Computed values

When an O atom (bonded to 1 In and 3 Ga; 2.52 Å from the defect) at an O vacancy holding one H (charge +1; as H on metal; the missing O was bonded to 1 In and 2 Ga; nearest metals Ga at 1.9 Å, In at 2.3 Å, Ga at 2.5 Å, Ga at 2.8 Å and Ga at 3.5 Å) in amorphous InGaO_x (In/Ga = 1/2) is calculated with r2SCAN meta-GGA (remark: such values missed their lab check; a learned potential made the glass), the quadrupole coupling C_Q of ¹⁷O is 1.88 MHz and the field-gradient asymmetry η is 0.61.
When a Ga atom (neighbours O at 1.88, 1.92, 1.92 and 1.96 Å; H at 1.69 Å; nearest metal Zn at 2.80 Å; 1.69 Å from the defect) at interstitial H (charge -1; as H on metal; nearest metals Ga at 1.7 Å, Ga at 1.8 Å, Zn at 2.7 Å, Zn at 3.0 Å and Ga at 3.1 Å) in amorphous GaZnO_x (Ga/Zn = 2/1) is calculated with r2SCAN meta-GGA (remark: such values missed their lab check; a learned potential made the glass; usually not the lowest form at this charge), the quadrupole coupling C_Q of ⁷¹Ga is 11.6 MHz and the field-gradient asymmetry η is 0.79.
We ran ωB97X-D3(BJ) on the gas-phase reaction MoCp2 + Si(OOH)(OSiH3)3 → MoH(OOSi(OSiH3)3)Cp2 (second reactant: a molecular model of a hydroperoxide; surface modeled: silica) and found that its Hirshfeld charge on the Mo in the first reactant is 0.36 e, its H-O distance (reacting bond in the second reactant) is 0.97 Å and its H-O Mayer bond order (reacting bond in the second reactant) is 0.96.
We ran PBE0-D3(BJ)//ωB97X-D3(BJ) on the gas-phase dissociative ionization e⁻ + LaEt2(OH) → LaEt2⁺ + OH + 2 e⁻ (remark: not checked against measurements) and found that its thermochemical threshold energy at 0 K is 9.81 eV.